We ran r2SCAN+rVV10 on the reaction Se-Se + HCl → Se-Cl + H-Se of one molecule with one Se-Se bond in As₂Se₃ with an amorphous structure (at one 2.35 Å bond picked for a low transition state and for a low product, with the attacked Se bonded to 1 Se and 1 As, and the leaving Se to 1 Se and 1 As at an angle of 92° to the bond, in the product) (remark: a learned potential made the glass) and found that its partial charge of the attacked selenium from Bader analysis is 0.05 e, its Bader charge on the leaving Se atom is -0.07 e, its Bader charge of the chlorine from the molecule is -0.45 e and its QTAIM charge of the transferred H atom is -0.06 e.
We ran r2SCAN+rVV10 on the reaction Se-Se + HBr → Se-Br + H-Se of one molecule with one Se-Se bond in GeSe₂ with an amorphous structure (at one 2.34 Å bond picked as typical, with the attacked Se bonded to 1 Se and 1 Ge, and the leaving Se to 1 Se and 1 Ge at an angle of 102° to the bond, in the product) (remark: a learned potential made the glass; the attacked bond doesn't fully break) and found that its partial charge of the attacked selenium from Bader analysis is -0.07 e, its Bader charge on the leaving Se atom is -0.08 e, its Bader charge of the bromine from the molecule is -0.35 e and its QTAIM charge of the transferred H atom is -0.01 e.